Calculated properties

Crystal; Symmetry; Case; Method; Result
HgZn4SSe4; R3m; +1% biaxial strain in the (10-10) plane, other dimensions held; HSE06; "calculated minimum direct band gap 1.101 eV; ΔE vs. the undeformed cell 2.105 meV per atom; average in-plane stress (σxx + σyy)/2 (tensile > 0) 1.391 GPa"
Ga5P4As; R3m; -; HISS; volume 20 Å^3/atom